Calculated properties

Within LAK with a full core hole on r2SCAN geometries, an O atom (neighbours Ga at 1.87 Å (which has 5 O), In at 2.05 Å (5 O), In at 2.14 Å (6 O); 1.94 Å from the defect) at an O vacancy (charge +2; the missing O was bonded to 3 In; nearest metals In at 2.3 Å, In at 2.5 Å, In at 2.7 Å, In at 3.2 Å and Ga at 3.5 Å) in amorphous InGaZnO4 (cooled at 270 K/ps) (remark: such values missed their lab check; a learned potential made the glass) is found to have a change in oxygen K-edge X-ray absorption onset energy from that of the same atom without the defect of -1.46 eV and a shift of the intensity-weighted mean energy of the O K-edge absorption vs. the same atom with the defect absent of 0.22 eV.